DFT results

According to r²SCAN+rVV10, 16-formula-unit wurtzite ZnO supercell with 4 Be_Zn (one SQS supercell relaxed to zero stress, P1 symmetry) (remark: not checked against measurements; the wurtzite cell's phonons weren't tested) has an average distance from Zn to its bonded neighbors of 1.962 angstrom, an effective co-ordination number of zinc of 4, an average distance from Be to its bonded neighbors of 1.685 angstrom and an effective co-ordination number of beryllium of 4.